Simulation summary

Formula	Symmetry	System	Theory	Strain-induced change in total energy [meV atom⁻¹]	Applied uniaxial stress (σ > 0 for tension) [GPa]
tetragonal PbTiO3	P4mm	-0.75% uniaxial strain along [110]	SevenNet-0 (machine-learned potential)	0.387	-1.159